We ran r2SCAN on rhombohedral Ag<sub>2</sub>Li<sub>2</sub>SrP<sub>2</sub> [R-3m] and found that its density ρ is 4.837 g cm⁻³, its average nearest-neighbour interatomic distance is 2.667 Å, its cell parameter a is 4.356 Å, its cell parameter along the c axis is 23.77 Å and its Ag-site bond length averaged over the 11 nearest neighbours is 2.825 Å.